compound & symmetry & case & method & result \\
\hline
Si & Fd-3m & interstitial Si at the perfect screw dislocation, Burgers vector 1/2⟨110⟩, line along ⟨110⟩, core structure: glide set, reconstructed with a double period, one defect per 15.4 Å of line & r2SCAN & core-centre distance of the minimum-energy site, charge 0 0.8 Å; excess Voronoi cell volume in the defect-free core at its preferred segregation site (charge state 0) 3.8 % \\
iridium & Fm-3m, no. 225 & substitutional Os on the Ir site at the 1/2⟨110⟩ 60° dislocation, 1/2⟨110⟩(111) slip system, dislocation line along ⟨110⟩, one defect every 8.1 Å along the dislocation & PBEsol & distance r from the core center, most stable site 2.1 Å; Voronoi excess volume of its most favourable core site before segregation 4.3 % \\